With r²SCAN, we obtain for tetragonal (P42/nmc) ZrO2 with Ce on 37.5% of the cation sites (stress-free, one quasi-random Zr20Ce12O64 cell) (remark: the same calculation in r2SCAN+rVV10 missed its lab check; the antipolar phase is strongly distorted) an energy relative to the antipolar Pbca phase of -33.1 meV per formula unit.